* Al2SeSBr2 (Pm): HSE06+D3 mean nearest-neighbour distance of Br 2.229 Å